Simulation summary

With HSE06 on r2SCAN geometries, we obtain for an O atom (bonded to 4 Zn at 1.87 to 2.11 Å) in a-Ga-Zn-O (cation ratio Ga:Zn = 1:2) (defect-free, quenched sample 4) (remark: such values missed their lab check; a learned potential made the glass) a ¹⁷O quadrupolar coupling constant C_Q of 2.71 MHz.
With harmonic transition-state theory on RPBE//rev-vdW-DF2, we obtain for the reaction Rh(acac)(cod)* → Rh(cyclo[CH2CH2CHCHCH2CHCHCH])(acac)* + H* on Rh(211) precovered with 7.9 O per nm² (1.78 nm² cell, acac: acetylacetonate, cod: 1,5-cyclooctadiene) (remark: the barrier may be too high, as the path starts above the reactants' lowest state; the surface itself rearranges; any barrier to entering the layer is left out; may be too fast, as any rise to the separated fragments isn't counted) a log10 of the reactive sticking probability at 300 °C, assuming no blocking by the layer of -22.3.
Calculations on Sc-doped W(100) (one substitutional dopant, site 1.5 Å below the surface) with BEEF-vdW on rescaled rev-vdW-DF2 geometries (remark: the same calculation in rev-vdW-DF2 missed its lab check on pure metals) yield an energy to replace one tungsten atom with scandium using the elemental solids as reservoirs of 0.54 eV and an E_segr from a like site at 4.6 Å depth to this site (negative if exothermic) of -0.13 eV.
With r2SCAN+rVV10, we obtain for the band of the O-H stretch of weakly hydrogen-bonded OH bonded to three La (the higher in wavenumber of 2 such; 2 modes per cell) at the reacting site before the step O-H* + MoO2Cl2 → O-MoO2Cl* + HCl on hydroxylated h-La2O3(0001) slab carrying 10.0 OH groups per nm² (1.2 nm² cell) (remark: one of several forms of this termination) an average length of the stretching bonds of 0.962 angstrom, a Cartesian IFC between the bonded atoms in the bond direction of 49.3 eV/Å² and a d(H···O) of 2.44 angstrom.
With transition-state theory on RPBE with r2SCAN+rVV10's prefactor, we obtain for a single Cl adatom on Ag(110) (remark: the same calculation in r2SCAN+rVV10 missed its lab check on barriers; only a scale, as the barrier is under 3 kT) a rate constant k_hop(400 °C) per path, second easiest direction of 1.4e+10 s⁻¹.
With HSE06 hybrid DFT, we obtain for the Ir_Zr defect in baddeleyite (ZrO2) (charge 0, spin 1/2, about C1 symmetry, nucleus: Zr with 7 O at 2.06 to 2.32 Å, 3.36 Å from the atom with the most spin) (remark: hardly checked against measurements for such a metal; the isotropic part lacks core polarization) a ⁹¹Zr dipolar hyperfine term T (A∥ = a_iso + 2T) of -1.04 MHz.
With B3LYP-D4/C-PCM with no outer waters, we obtain for aqueous [Ca(H2SiO4)(H2O)6] (capped octahedral, singlet, ligand bound by 1 O, protonated at O ×2; ligand, in any protonation state: silicate) a Ca–O bond distance to the ligand of 2.306 angstrom, a shortest Ca–Ow bond distance of 2.409 angstrom and a longest Ca–water bond distance of 2.610 angstrom.
Calculations on a regular O atom near the interface of amorphous SiO2 on β-Ga2O3(-201) (1.0 Å into the β-Ga2O3 from interface 1, total charge +1, reaction: O-H → H on another O, sought towards the channel's middle) with HSE06 hybrid DFT (remark: one path at one site in one model; not checked against measurements) yield a forward barrier height of 1.89 eV, a backward barrier of 1.85 eV and a reaction energy of 0.04 eV.
Calculations on a Cl atom (bonded to Si, and to Hf of the surface) of intact adsorbed SiMe3Cl on fluorinated monoclinic HfO2(001), with 7.6 bridging F per nm² (coverage 0.95 per nm²) with PBEsol ΔSCF on r2SCAN+rVV10 geometries (remark: not checked against measurements; one of several forms of this termination; the surface is metastable, as it has a lower form; at best metastable, as a reacted form is lower) yield a core-level shift (CLS) of Cl 2p3/2 with respect to Cl bound to Si in the free chlorotrimethylsilane molecule of 0.25 eV.
Calculations on N2H4 adsorbed on N(CH3)2-precovered Mo(110) with 2.7 N(CH3)2 per nm² (1.12 nm² cell) with rev-vdW-DF2 yield a q_ads (Bader) of -0.02 e, a work function shift upon adsorption of -0.59 eV and a maximum harmonic vibrational wavenumber of the adsorbate of 3310 cm⁻¹.
Calculations on Rh on Ga's site in wurtzite GaN in P63mc (charge 0, spin 1, about C3v symmetry, nucleus: Ga with 4 N at 1.94 to 1.96 Å, 3.22 Å from the atom with the most spin, mean of 3 alike) with r2SCAN on HSE06 geometries yield a site spin magnetisation (Voronoi-cell integration) of 0.006 electrons.
With HSE06 on r2SCAN geometries, we obtain for an O atom (bonded to 2 In and 1 Ga; 2.03 Å from the defect) at interstitial H (charge +1; as a hydroxyl; nearest metals Zn at 2.6 Å, In at 2.6 Å, In at 2.7 Å, In at 2.7 Å and In at 2.8 Å) in amorphous indium gallium zinc oxide with an atomic ratio of In:Ga:Zn = 5:1:3 (remark: such values missed their lab check; a learned potential made the glass) a ¹⁷O quadrupolar coupling constant C_Q of 5.09 MHz.
With r2SCAN+rVV10, we obtain for NH2/NH-terminated β-Si3N4(10-10) (4.5/4.5 per nm²) after swapping 4.5 NH2 per nm² for Br (1.32 nm² cell) a N_broken (back bonds, per cell) of 0.
With r2SCAN+rVV10, we obtain for SiHCl3 on hydroxylated rutile SnO2(110) (4.7 terminal OH, 4.7 bridging OH per nm²) (coverage 0.78 per nm², intact) an E_def(surface) of 0.01 eV, an adsorbate contribution to the deformation energy of 0.01 eV, an interaction energy of the deformed adsorbate and surface of -0.50 eV, a dispersion component of the adsorption energy from the nonlocal correlation functional of -0.32 eV, a change in zero-point energy upon adsorption of 0.02 eV and a maximum harmonic frequency of the adsorbate of 2350 cm⁻¹.
With r2SCAN meta-GGA, we obtain for an O atom (bonded to 4 In; 2.65 Å from the defect) at an O vacancy with one H 3.6 Å away (charge -1; as H on metal; the missing O was bonded to 2 In and 1 Zn; the metals nearest to the vacant site are Zn at 1.4 Å, Ga at 1.5 Å, In at 2.4 Å, Zn at 2.9 Å and Zn at 3.5 Å) in amorphous InGaZnO4 quenched at 3 K/ps (remark: such values missed their lab check; a learned potential made the glass; metals trap two of the electrons, and in HSE06 such forms are almost never as stable as charge +1) a ¹⁷O quadrupolar coupling constant C_Q of -2.33 MHz and an electric field gradient asymmetry parameter of 0.87.
Calculations on a Si atom (in Cl3Si; bonded to 3 Cl, and to As of the surface) of reacted SiCl4 (split into Cl3Si (on As) and Cl (on Ga)) on clean (110)-oriented In0.5Ga0.5As surface (coverage 0.69 per nm²) with PBEsol ΔSCF on r2SCAN+rVV10 geometries (remark: its lab check passed, but had no case like this; the alloy is an ordered stand-in; other products may be lower) yield a binding energy Eb of the silicon 2p3/2 level with respect to the vacuum level of the surface without adsorbates (calibrated to one measured line) of 107.43 eV.
Calculations on interstitial F in amorphous In-Ga-Zn oxide (In:Ga:Zn = 2:1:1) (mean over sites) with HSE06 hybrid DFT (remark: a learned potential made the glass; not checked against measurements; a lower hop is often missed; one hop doesn't show how mobile it is) yield a minimum Ea for a single F hop (q = -1) of 0.97 eV.
With PBEsol on r2SCAN geometries, we obtain for vacancy-assisted Mn migration in AlTi2N in #194 (on Al's site, paired with a vacancy of Al) a local magnetic moment on Mn in the most stable configuration of 2.95 Bohr magnetons.
With harmonic transition-state theory on rev-vdW-DF2, we obtain for the reaction Al(CH3)2ClI* → Al(CH3)2Cl* + I* on Al/Cu-terminated η2-CuAl(001) (axes b < c < a) (remark: this method missed its lab check on barriers) a log10(k1/s⁻¹), forward step, T = 200 °C of 8.3, a log10(k1/s⁻¹), forward step, T = 300 °C of 9.1, a log10(k1/s⁻¹), forward step, T = 400 °C of 9.6 and a lg(k_rev/s⁻¹) at 300 °C, site-normalised, unit coverages of 6.2.
Calculations on the band of the torsion of OH bonded to Hf (one mode per cell) at the reacting site after the step Hf-O-H* + Hf(NMe2)4 → Hf-O-Hf(NMe2)3* + HNMe2 (earlier: HfCl4 binds at O-H and loses Cl as HCl, then H2O replaces the grafted group's Cl with OH, releasing HCl (three times)) on α-cristobalite SiO2(101) with 4.9 single silanols per nm² (1.6 nm² cell) with rev-vdW-DF2 (remark: not checked against measurements; the product may have lower forms; less sure, as it couples to atoms that were held) yield an IIR per cell (E ⊥ surface) of 8.8 km/mol.
With RPBE ΔSCF on r2SCAN+rVV10 geometries, we obtain for a Si atom (in SiH2; bonded to 2 H, and to 4 Cu of the surface) of reacted SiH2I2 (split into SiH2 (on Cu) and 2 × I (on Cu)) on adsorbate-free Cu (100) facet (coverage 0.99 per nm²) (remark: not checked against measurements; other products may be lower) a work-function-corrected Si 2p3/2 BE shift (adsorbate-free surface Φ added) relative to Si coordinated by 2 H and 2 I in gas-phase SiH2I2 of -4.32 eV.
Calculations on gaseous Hf(tBu)(OMe)3 (name: (tert-butyl)trimethoxohafnium) with binary-encounter-Bethe (BEB) theory on G0W0 levels//ωB97X-D3(BJ) (remark: not checked against measurements) yield an electron-impact total ionization cross section (TICS) at 8 eV of 0.00138 Å², an electron-impact total ionization cross section (TICS) at 10 eV of 0.431 Å², an electron-impact total ionization cross section (TICS) at 12 eV of 1.65 Å², an electron-impact total ionization cross section (TICS) at 15 eV of 4.73 Å², an electron-impact total ionization cross section (TICS) at 20 eV of 11.8 Å² and an electron-impact total ionization cross section (TICS) at 30 eV of 21.8 Å².
With HSE06 (partly with r2SCAN force constants) + T-matrix and Boltzmann transport, we obtain for the Si_O defect in beta-Ga2O3 (threefold (two tetrahedral Ga neighbors) O site, neutral, Si relaxed off the site, 1e20 defects/cm³, averaged over directions) (remark: the same calculation in r2SCAN missed its lab check) a κL (300 K, defect mass perturbation only) of 16.1 W m⁻¹ K⁻¹ and a phonon thermal conductivity at 300 K with defect-induced force-constant changes but no mass difference of 13.0 W m⁻¹ K⁻¹.
Calculations on gaseous Ru(NH2)(hfac)(CO)2 (name: amidodicarbonyl(hexafluoroacetylacetonato)ruthenium) with ωB97M-V//ωB97X-D3(BJ) yield a Ru 4d character of the added electron's orbital in the geometry-optimised anion of 50 %, a N 2p character of the added electron's orbital in the geometry-optimised anion of 33 %, an O 2p character of the added electron's orbital in the geometry-optimised anion of 6 %, a Ru 5s character of the added electron's orbital in the geometry-optimised anion of 5 % and a r.m.s. radius of the attached electron's orbital in the geometry-optimised anion of 1.7 angstrom.